Simulation summary

We ran r2SCAN + one-dimensional multiphonon theory with HSE06 coupling on the V_C-S_C associate in 4H-silicon carbide (P6₃mc) (on the hexagonal site of C and the quasi-cubic site of C, net spin 1 μB at charge +3 and 0 μB at charge +2) (remark: the pair isn't bound at some charges; the repulsion is overstated; such values missed their lab check badly, and real capture can be far faster) and found that its direct nonradiative multiphonon hole capture cross section at room temperature, initial charge state +2 is 5.8e-20 cm².